Ge3HfO8 (P2/m, no. 10), neutral interstitial Li (Li(i)), supercell size: 48 atoms, reference: pure elements by r²SCAN+rVV10 (remark: doubtful: it includes the strain energy of another functional's geometry) => formation energy E_f -0.24 eV
AgKMgSe2 (Cmme, no. 67), neutral antisite K on the Ag sublattice (K(Ag)), supercell size: 30 atoms, reference: pure elements by WC (remark: doubtful: it includes the strain energy of another functional's geometry) => formation energy E_f -1.73 eV
Ba2O6TaTi (Fm-3m, no. 225), neutral missing Ba atom (v(Ba)), supercell size: 40 atoms, reference: pure elements by r²SCAN+SOC => formation energy E_f 3.49 eV
Sc2IrAl (Fm-3m), neutral Al vacancy, 32-atom cell, from the pure elements by MACE-MPA-0 (machine-learned potential) => formation energy E_f 0.46 eV